Computed values

| Compound | Space group | System | Theory | Remark | Result |
|---|---|---|---|---|---|
| GeH2(SiH3)-SiH3 + H2O2 reaction in water (Ge–Si bond oxidation, cluster model of SiGe) | - | stepwise oxidation mechanism, 6 additional explicit waters, etchant concentration 1 mol/L | B3LYP-D4/C-PCM | this method missed its lab check; a lower path may exist; ωB97M-V's barriers for Ge and SiGe are far above those from measured etch rates | Gibbs energy change at 25 °C on going from the structure at the foot of the ωB97M-V barrier to the one at its top 131.1 kJ mol⁻¹ |
| interstitial hydrogen in amorphous indium silicon oxide (In:Si = 14:1) | - | 152-atom supercell, sample 4 | HSE06 (relaxed in HSE06) + transition-state theory with r²SCAN prefactors | a learned potential made the glass; the activation energy is too high, to judge by measurements on In-Ga-Zn oxides | log10 diffusion coefficient (cm²/s) of the defect with charge +1 at T = 100 °C -15.2; log10 diffusion coefficient (cm²/s) of the defect with charge +1 at T = 200 °C -12.3; log10 diffusion coefficient (cm²/s) of the defect with charge +1 at T = 300 °C -10.4; log10 diffusion coefficient (cm²/s) of the defect with charge +1 at T = 400 °C -9.1 |
| HCOOH(ad) → HCOO(ad) + H(ad) on Cp/Rh(111) (Cp precoverage 1.3 × 10¹⁴ cm⁻²) | - | A = 1.57 nm² | RPBE//rev-vdW-DF2 | not checked against measurements | reaction energy relative to isolated adsorbed species, without coadsorbate interactions -0.50 eV |
| monoclinic hafnium oxide | - | titanium–fluorine complex (Ti_Hf–F_i), charge -2, spin 1/2, about C1 symmetry, nucleus: Hf with 7 O at 2.01 to 2.32 Å, 3.72 Å from the atom with the most spin | HSE06 | - | local spin population from Voronoi analysis 0.004 electrons; d contribution to the site's PAW-sphere spin magnetisation 0.003 electrons |
| melt-quenched amorphous InGaZnO4 (quench rate 3 K/ps) | - | metal with a share of the trapped electrons at an O vacancy holding one H (charge -1; with two electrons trapped on metals) | r²SCAN ΔSCF | not checked against measurements; a learned potential made the glass; some sites may ionize in a larger cell; some sites include a lasting rearrangement of the glass; most sites are probably less stable than at charge +1 | 1σ scatter in ΔEB(Ga 2p) over 24 sites where the atom is Ga 0.23 eV; 1σ scatter in ΔEB(In 3d) over 23 sites where the atom is In 0.22 eV |
| β-phase Si3N4 (0001) surface with areal densities of 6.0 NH2/nm² and 6.0 NH/nm² | - | band of the N-H stretch of NH bonded to two Si (one mode per cell) at the reacting site after the step N-H* + HfI4 → N-HfI3* + HI, simulation cell of 1.5 nm² | rev-vdW-DF2 | not checked against measurements; the product may have lower forms | IR band intensity per simulation cell (electric field along the surface normal) 3.4 km/mol |
| periodic bulk crystal of PdCl2 | Pnnm | etch reaction PdCl2(s) + 2 CH3OH(g) → Pd(OCH3)2(g) + 2 HCl(g) | HSE06-D3(BJ)//r²SCAN+rVV10 | only r2SCAN+rVV10 has a lab check's verdict | energy of the overall reaction per atom removed 4.46 eV |
| 2H-aluminum nitride | - | sulfur–vacancy complex (S_N–V_N), charge -1, spin 1/2, about C1 symmetry, nucleus: N with 4 Al at 1.86 to 1.97 Å, 1.97 Å from the atom with the most spin | HSE06 | - | p-orbital spin population in the atom's PAW sphere 0.031 electrons |